- gas-phase adduct of MoO(OH)2Cl2 with H2O preceding protonolysis to MoO(OH)3Cl and HCl, singlet: r2SCAN-D4//ωB97X-D3(BJ) (remark: not checked against measurements) relative enthalpy at 298 K (vs. separated reactants) -40.9 kJ mol⁻¹
- the reaction SiH2OC(CF3)(CHC(CF3)(O))* → hfac* + SiH2* on Rh(100), hfac: hexafluoroacetylacetonate: rev-vdW-DF2 (remark: the saddle is mainly another motion than the bond's breaking; a reactant or product has no intact minimum; further bonds break past the saddle) O-Si bond length in the transition state (breaking bond) 1.78 Å, abs(ν_imag) at the TS, rigid slab 67 cm-1, net Bader charge on the adsorbate in the activated complex -0.46 e, ZPE correction to the forward barrier -0.03 eV
- HfO2:Sc (Pca2₁, 6.25% cation-site substitution, 1.56% of O sites vacant for charge balance), (111) film at 0% biaxial strain, one quasi-random Hf30Sc2O63 cell, uniform polarization reversal with oxygen crossing the cation planes, through Pbcm: LDA (remark: the same calculation in r2SCAN+rVV10 missed its lab check; real films switch at far lower fields) intrinsic coercive field from the maximum slope of the switching path, forward 19.8 MV/cm, ideal coercive field from the steepest point of the switching energy profile, backward 19.2 MV/cm
- reaction CH3C(CH2)C(CH3)CH3* → dmbd* + H* on Al/Ru-terminated RuAl(110), dmbd: 2,3-dimethylbutadiene: r2SCAN+rVV10//rev-vdW-DF2 (remark: not checked against measurements; the slab's lower magnetic state isn't used) ΔE_r (each adsorbed species calculated separately) -0.49 eV
- clean (0001)-oriented α-Al2O3 surface, O atom (bonded to W, and to Al of the surface) of intact adsorbed WOCl4, coverage 0.73 per nm²: HSE06 ΔSCF on r2SCAN+rVV10 geometries (remark: its lab check passed, but had no case like this; partly dissociated, with a bond stretched by over 18%; at best metastable, as a reacted form is lower; a bond of the surface opens; less sure, as electrons probably drifted into a level that the hole pulls down) BE(O 1s) relative to E_vac of the surface prior to adsorption (single-line experimental calibration) 537.60 eV, ΔE_B(O 1s) relative to the substrate line 2.37 eV
- W on Hf's site near the interface of amorphous HfO2 on monolayer WSe2, 5.9 Å into the amorphous HfO2 from interface 1, at a site bonded to 7 O: TASK (remark: one site in one model; shallow levels aren't counted) most stable charge state for E_F at the valence band maximum of monolayer WSe2 2 e, ground-state defect charge q with ε_F at the monolayer WSe2 conduction-band minimum 0.00 e
- dissociation of adsorbed MoCl5 into adsorbed MoCl4 and Cl on H-precovered Mo(321) (10.8 H atoms per nm²), 1.11 nm² cell: optB88-vdW//rev-vdW-DF2 (remark: the same calculation in rev-vdW-DF2 missed its lab check on clean surfaces' barriers; the saddle has no imaginary mode on a rigid slab; the layer rearranges into a higher form than its reference, and a lower one may exist; any barrier to entering the layer is left out; further bonds break past the saddle) saddle-point energy with respect to the gaseous reactant -4.86 eV
- ordered Hf0.5Zr0.5O2 (Pc), lanthanum–vacancy complex (LaHf–VO), polar orthorhombic phase, Hf and Zr in alternate (001) planes, charge -2, spin 1/2, on the O site with 2 Hf and 1 Zr at a mean 2.11 Å, about C1 symmetry, nucleus: O with 2 Zr at 2.04 to 2.12 Å and 1 Hf at 2.07 Å, 6.22 Å from the atom with the most spin: HSE06 ¹⁷O principal hyperfine coupling constant (smallest in magnitude) -3.70 MHz, ¹⁷O principal hyperfine coupling constant (middle by magnitude) -4.21 MHz, ¹⁷O HFC principal value A_ii (greatest in magnitude) -12.5 MHz, core spin-polarisation contribution to A_iso(¹⁷O) 1.63 MHz